| compound | space group | system | functional | remark | result |
|---|---|---|---|---|---|
| ordered Cu3Sn0.5Ge0.5 | Pmm2 | neutral tin-on-germanium antisite (SnGe), 32-atom cell, from the pure elements | SevenNet-l3i5 (machine-learned potential) | - | defect formation energy 0.0 eV |
| PtSnSSe3 | Pm | 2D sheet, 2 layers | DFT-HSE06 | - | calculated band gap E_g 1.4 eV |
| GaAl2P2As | P3m1 | (11-20) facet, 5.9 Å film | HSE06@PBE | - | ionization potential 5.9 eV |
| Ag5Li2 | C2/m | (001) facet, 8.6 Å film | DFT-PBEsol | doubtful: it includes the strain energy of another functional's geometry | surface energy σ 0.8 J m⁻² |
| C | R-3m | neutral C vacancy (site 2 of 2), 36-atom cell | DFT-HSE06 | doubtful: the moment doesn't fit the electron count, so bands are partly filled on this k-mesh | calculated HOMO-LUMO energy gap ΔE_HL 0.000 eV; total spin magnetic moment of the cell 1 μ_B; largest local spin magnetic moment μ_spin 0.106 μ_B |
| NbMoSe4 | Cm | sheet, 1 layer | r²SCAN+rVV10 | doubtful: it includes the strain energy of another functional's geometry | ΔE_f -0.8 eV atom⁻¹ |
| Zn2CaP2 | P-3m1 | (11-20) facet, 6.0 Å film | DFT-r2SCAN | - | surface energy σ 0.9 J m⁻² |
| WMo3O12 | Amm2 | sheet, 1 layer | rev-vdW-DF2 | doubtful | electron affinity χ 8.2 eV |